First-principles data

a layer of atomic H on the Mo(110) surface, 10.7 H atoms/nm² by RPBE on rescaled rev-vdW-DF2 geometries (remark: the same calculation in rev-vdW-DF2 missed its lab check on pure metals) → mean adsorption energy per H atom (H taken from gaseous ½ H2, negative if exothermic) -0.57 eV